DFT results

| Formula | System | Functional | Remark | Lowest-formation-energy charge state with the Fermi level at the valence band edge of amorphous InGaZnO4 [e] | Equilibrium charge state at EF = EC in a-InGaZnO4 [e] |
|---|---|---|---|---|---|
| a Si vacancy near the interface of amorphous SiO2 on amorphous InGaZnO4 | 1.8 Å into the amorphous SiO2 from interface 1 | r²SCAN | one site in one model; shallow levels aren't counted; includes a wider rearrangement of the stack | 2 | -4 |